First-principles data

formula	method	remark	result
Nb single atom + V_Se(top) in free-standing 1H-WSe2 monolayer	RPBE on r2SCAN+rVV10 geometries	not checked against measurements; the top is a crossing of two electronic states; from below, a trap on the path costs more to leave; assumes that the spin changes freely	barrier to pass through the sheet from where it lands (from above) 3.76 eV; barrier to pass through the sheet from where it lands (from below) 1.40 eV
single Cl atom on a freestanding h-BN monolayer with one B vacancy	r2SCAN+rVV10	r2SCAN+rVV10 missed the one such barrier measured	barrier to pass through the sheet from where it lands 2.37 eV; energy relative to the free atom (at the transition state for passing through) -0.02 eV; energy relative to ½ Cl2 (at the transition state for passing through) 1.26 eV; energy relative to an adatom on the pristine sheet (at the transition state for passing through) 0.61 eV
one Ru atom on free-standing pristine monolayer h-BN, at 4% biaxial tension	rev-vdW-DF2 on r2SCAN+rVV10 geometries	not checked against measurements	barrier to pass through the sheet from where it lands 4.36 eV
Ti single atom + V_S(top) in free-standing 1H-MoS2 monolayer	RPBE on r2SCAN+rVV10 geometries	not checked against measurements; the top is a crossing of two electronic states; assumes that the spin changes freely	barrier to pass through the sheet from where it lands (from above) 4.93 eV; barrier to pass through the sheet from where it lands (from below) 2.71 eV
single Cs atom on freestanding 1T-PtSe2 monolayer with one Se vacancy in the top Se layer	RPBE on r2SCAN+rVV10 geometries	not checked against measurements	barrier to pass through the sheet from where it lands (from above) 5.29 eV; barrier to pass through the sheet from where it lands (from below) 4.90 eV
single Pt atom on unsupported pristine monolayer hexagonal BN at 4% equibiaxial tensile strain	rev-vdW-DF2 on r2SCAN+rVV10 geometries	not checked against measurements	barrier to pass through the sheet from where it lands 4.73 eV
Hf adatom on substrate-free graphene with a V2 (divacancy) defect	r2SCAN+rVV10	not checked against measurements; leaving the opening costs more	barrier to pass through the sheet from where it lands 2.06 eV
lone platinum atom on a free-standing one-layer 1H-WSe2 membrane with one vacant Se column (two Se atoms missing)	RPBE on r2SCAN+rVV10 geometries	not checked against measurements; the saddle is unconfirmed; assumes that the spin changes freely; leaving the opening costs more	barrier to pass through the sheet from where it lands 2.33 eV
lone Rh atom on free-standing graphene with a N–O alternately co-doped double vacancy (4 rim atoms substituted)	r2SCAN+rVV10	not checked against measurements; a trap on the path costs more to leave; leaving the opening costs more	barrier to pass through the sheet from where it lands 0.01 eV
one Ag atom on defect-free freestanding single-layer GaSe	rev-vdW-DF2 on r2SCAN+rVV10 geometries	not checked against measurements	barrier to pass through the sheet from where it lands 1.36 eV
single Cu atom on freestanding 1T-TiS2 monolayer with one S vacancy in the top S layer	HSE06+rVV10 on r2SCAN+rVV10 geometries	not checked against measurements; assumes that the spin changes freely	barrier to pass through the sheet from where it lands (from above) 1.05 eV; barrier to pass through the sheet from where it lands (from below) 1.34 eV
Cu adatom on free-standing 1H-WSe2 monolayer with a WSe_3 vacancy cut from the upper face, one W removed with three of its Se neighbours	rev-vdW-DF2 on r2SCAN+rVV10 geometries	not checked against measurements; leaving the opening costs more; this method shows no barrier at that structure	barrier to pass through the sheet from where it lands (from below) -0.01 eV